DFT results

At the r²SCAN level, Cu2PdSiSe4 (space group I-42m) shows a nearest-neighbour bond length d(Si–Se) of 2.29 angstrom, a nearest-neighbour bond length d(Cu–Se) of 2.40 angstrom and a nearest-neighbour bond length d(Pd–Se) of 2.51 angstrom.

According to r²SCAN+rVV10, PoS2Sc2 (space group Immm, orthorhombic) has a nearest-neighbour bond length d(Sc–S) of 2.56 angstrom and a nearest-neighbour bond length d(Sc–Po) of 2.97 angstrom.

At the r²SCAN level, CuLa3Pt8 (space group R3m, rhombohedral) shows a Pt–Pt nearest-neighbor distance of 2.70 angstrom, a nearest-neighbour bond length d(Pt–Cu) of 2.76 angstrom and a nearest-neighbour bond length d(La–Pt) of 3.03 angstrom.

According to r²SCAN, Cr2Ir3Ru3 (space group Pm, monoclinic) has a nearest-neighbour bond length d(Cr–Ir) of 2.65 angstrom, a nearest-neighbour bond length d(Cr–Ru) of 2.65 angstrom and a Ru–Ru nearest-neighbor distance of 2.65 angstrom.

At the r²SCAN level, Ba4Ga3Pt2 (space group C2/m, monoclinic) shows a nearest-neighbour bond length d(Pt–Ga) of 2.57 angstrom, a nearest-neighbour bond length d(Ba–Pt) of 3.24 angstrom and a nearest-neighbour bond length d(Ba–Ga) of 3.38 angstrom.

At the r²SCAN level, CsNa3O12Pa4 (space group Im-3, cubic) shows a nearest-neighbour bond length d(Pa–O) of 2.19 angstrom, a nearest-neighbour bond length d(Na–O) of 2.47 angstrom and a nearest-neighbour bond length d(Cs–O) of 3.05 angstrom.

At the r²SCAN+rVV10 level, AsCa2P (space group P-6m2, hexagonal) shows a P–P nearest-neighbor distance of 2.35 angstrom, an As–As nearest-neighbor distance of 2.60 angstrom, a nearest-neighbour bond length d(Ca–P) of 2.85 angstrom and a nearest-neighbour bond length d(Ca–As) of 2.91 angstrom.

At the r²SCAN level, Ba6O14Tc3 (space group P3, trigonal) shows a nearest-neighbour bond length d(Tc–O) of 1.81 angstrom and a nearest-neighbour bond length d(Ba–O) of 2.61 angstrom.

According to r²SCAN, delafossite AgScO2 (space group R-3m) has a nearest-neighbour bond length d(Ag–O) of 2.08 angstrom and a nearest-neighbour bond length d(Sc–O) of 2.11 angstrom.

According to r²SCAN, AlMgS4Sc (space group Imma, orthorhombic) has a nearest-neighbour bond length d(Al–S) of 2.27 angstrom, a nearest-neighbour bond length d(Mg–S) of 2.56 angstrom and a nearest-neighbour bond length d(Sc–S) of 2.56 angstrom.

At the r²SCAN level, Al7La2Mg (space group P-4m2, tetragonal) shows an Al–Al nearest-neighbor distance of 2.55 angstrom, a nearest-neighbour bond length d(Mg–Al) of 2.72 angstrom and a nearest-neighbour bond length d(La–Al) of 3.34 angstrom.

According to r²SCAN, CmHSe (space group P-6m2, hexagonal) has a Cm–H nearest-neighbor distance of 2.27 angstrom and a Cm–Se nearest-neighbor distance of 3.02 angstrom.